Calculated properties

[r²SCAN] ZrPtIn₂ (Cmcm): mean Bader charge (Zr) = 1.50 e, mean Bader charge (Pt) = -1.69 e, mean Bader charge (In) = 0.09 e
[r²SCAN] MgMoRu₂ (Fm3̄m): mean Bader charge (Mg) = 1.59 e, mean Bader charge (Mo) = 0.62 e, mean Bader charge (Ru) = -1.11 e
[r²SCAN+U] NiCoGeO4 (P4122): mean Bader charge (Ni) = 1.31 e, mean Bader charge (Co) = 1.38 e, mean Bader charge (Ge) = 2.51 e, mean Bader charge (O) = -1.30 e
[r²SCAN+rVV10] BaZr4Se8 (R-3m): mean Bader charge (Ba) = 1.50 e, mean Bader charge (Zr) = 1.93 e, mean Bader charge (Se) = -1.16 e
[r²SCAN] Sr8MgAl2 (Immm): mean Bader charge (Sr) = 0.99 e, mean Bader charge (Mg) = -2.28 e, mean Bader charge (Al) = -2.84 e
[r²SCAN] NiPt₂Te₄ (C2/m): mean Bader charge (Ni) = 0.18 e, mean Bader charge (Pt) = -0.44 e, mean Bader charge (Te) = 0.18 e
[r²SCAN] Pd₆SnBi (P4/mmm): mean Bader charge (Pd) = -0.25 e, mean Bader charge (Sn) = 0.87 e, mean Bader charge (Bi) = 0.66 e
[r²SCAN] Nb₇Ir₆ (R3̄m): mean Bader charge (Nb) = 1.03 e, mean Bader charge (Ir) = -1.20 e
[r²SCAN] Sc₃TeSe (P2₁/m): mean Bader charge (Sc) = 1.10 e, mean Bader charge (Te) = -1.62 e, mean Bader charge (Se) = -1.69 e
[r²SCAN] Mg₂PtIn₈ (P4/mmm): mean Bader charge (Mg) = 1.43 e, mean Bader charge (Pt) = -1.27 e, mean Bader charge (In) = -0.20 e
[r²SCAN+rVV10] C₆H₁₄Cl₅MoN₂O₂ (P1̄): mean Bader charge (N) = -1.30 e, mean Bader charge (H) = 0.10 e, mean Bader charge (Mo) = 2.29 e, mean Bader charge (C) = 0.58 e, mean Bader charge (O) = -1.03 e, mean Bader charge (Cl) = -0.50 e
[r²SCAN+rVV10] C₁₁H₁₃BrN₂O (P2₁): mean Bader charge (C) = 0.21 e, mean Bader charge (H) = 0.12 e, mean Bader charge (O) = -1.27 e, mean Bader charge (N) = -1.20 e, mean Bader charge (Br) = -0.10 e
[r²SCAN] Sr₇Cu₄₄As₂₃ (Fm3̄m): mean Bader charge (Sr) = 1.40 e, mean Bader charge (Cu) = 0.17 e, mean Bader charge (As) = -0.75 e
[r²SCAN] Sr₃Ni₄Cu₂P₆ (Immm): mean Bader charge (Sr) = 1.41 e, mean Bader charge (Ni) = 0.06 e, mean Bader charge (Cu) = 0.22 e, mean Bader charge (P) = -0.82 e
[r²SCAN+U+rVV10] (NH₄)₂CrCl₅·H₂O (Pnma): mean Bader charge (N) = -1.15 e, mean Bader charge (H) = 0.52 e, mean Bader charge (Cr) = 1.72 e, mean Bader charge (O) = -1.23 e, mean Bader charge (Cl) = -0.67 e
[r²SCAN] Ba2CeThN4 (P2/m): mean Bader charge (Ba) = 1.34 e, mean Bader charge (Ce) = 2.00 e, mean Bader charge (Th) = 2.35 e, mean Bader charge (N) = -1.76 e
[r²SCAN] CaMg₂Ga (Cmcm): mean Bader charge (Ca) = 1.31 e, mean Bader charge (Mg) = 0.86 e, mean Bader charge (Ga) = -3.03 e
[r²SCAN] PdSn (P63/mmc): mean Bader charge (Pd) = -0.63 e, mean Bader charge (Sn) = 0.63 e
[r²SCAN+rVV10] Ge₄Te₃S (P2/c): mean Bader charge (Ge) = 0.53 e, mean Bader charge (Te) = -0.42 e, mean Bader charge (S) = -0.86 e
[r²SCAN+rVV10] Pb₃(AsO₄)Br₃ (R3m): mean Bader charge (Pb) = 1.36 e, mean Bader charge (As) = 2.79 e, mean Bader charge (O) = -1.24 e, mean Bader charge (Br) = -0.64 e
[r²SCAN] Y₃Ni₂Cu₉ (Immm): mean Bader charge (Y) = 1.70 e, mean Bader charge (Ni) = -0.43 e, mean Bader charge (Cu) = -0.47 e
[r²SCAN] MgCuZn₁₁ (C2/m): mean Bader charge (Mg) = 1.62 e, mean Bader charge (Cu) = -0.34 e, mean Bader charge (Zn) = -0.12 e
[r²SCAN] RbNb₃O₈ (Pmmn): mean Bader charge (Rb) = 0.90 e, mean Bader charge (Nb) = 2.83 e, mean Bader charge (O) = -1.17 e
[r²SCAN+U+rVV10] KTl₂CuCl₅ (I4cm): mean Bader charge (K) = 0.89 e, mean Bader charge (Tl) = 0.76 e, mean Bader charge (Cu) = 0.94 e, mean Bader charge (Cl) = -0.67 e
[r²SCAN] CsLiP₂O₆ (Fdd2): mean Bader charge (Cs) = 0.92 e, mean Bader charge (Li) = 0.91 e, mean Bader charge (P) = 3.86 e, mean Bader charge (O) = -1.59 e
[r²SCAN] Pd₂ZrGa (Pmmn): mean Bader charge (Pd) = -0.83 e, mean Bader charge (Zr) = 1.69 e, mean Bader charge (Ga) = -0.03 e
[r²SCAN] La₂ZrO₅ (Pnma): mean Bader charge (La) = 2.15 e, mean Bader charge (Zr) = 2.64 e, mean Bader charge (O) = -1.39 e
[r²SCAN] Zr₃RhAl₃Ge₂ (P6̄2m): mean Bader charge (Zr) = 1.39 e, mean Bader charge (Rh) = -3.66 e, mean Bader charge (Al) = 1.39 e, mean Bader charge (Ge) = -2.34 e
[r²SCAN] TaPt₅Zn₄ (P4/mmm): mean Bader charge (Ta) = 1.30 e, mean Bader charge (Pt) = -0.78 e, mean Bader charge (Zn) = 0.64 e
[r²SCAN] HfZrSbP (P-3m1): mean Bader charge (Hf) = 1.63 e, mean Bader charge (Zr) = 1.58 e, mean Bader charge (Sb) = -1.28 e, mean Bader charge (P) = -1.93 e
[r²SCAN] Ag₃Sc(PO₄)₂ (C2/m): mean Bader charge (Ag) = 0.69 e, mean Bader charge (Sc) = 2.22 e, mean Bader charge (P) = 3.87 e, mean Bader charge (O) = -1.51 e
[r²SCAN] Sr₂YVO₆ (C2/m): mean Bader charge (Sr) = 1.62 e, mean Bader charge (Y) = 2.17 e, mean Bader charge (V) = 2.41 e, mean Bader charge (O) = -1.31 e